Computed values

Task: estimate the r2SCAN+rVV10 result for ordered Hg0.25Zn0.75Te (space group I-42m, No. 121).
Answer: shear modulus 22 GPa and Young's modulus 57 GPa

Task: estimate the r²SCAN result for MnIr2Se4 (space group P2/m, No. 10).
Answer: shear modulus 45 GPa and Young's modulus 119 GPa

Task: estimate the r2SCAN+rVV10 result for TlIn7S8 (space group R3m, No. 160).
Answer: shear modulus 17 GPa and Young's modulus 43 GPa

Q: What does r²SCAN give for Pr2MgNiO6 (space group P31c, No. 159)?
A: The shear modulus is 73 GPa and the Young's modulus is 177 GPa.

Q: What does r²SCAN give for ScMoC2 (space group R-3m, No. 166)?
A: The shear modulus is 183 GPa and the Young's modulus is 445 GPa.

Task: estimate the r2SCAN+rVV10 result for LiAlSiS4 (space group Pc).
Answer: shear modulus 18 GPa and Young's modulus 47 GPa

Q: What does r²SCAN give for PbTiTeO6 (space group Pna21, No. 33)?
A: The shear modulus is 76 GPa and the Young's modulus is 192 GPa.

Task: estimate the r2SCAN+U result for CaNi2F6 (space group P-31m, No. 162).
Answer: shear modulus 35 GPa and Young's modulus 92 GPa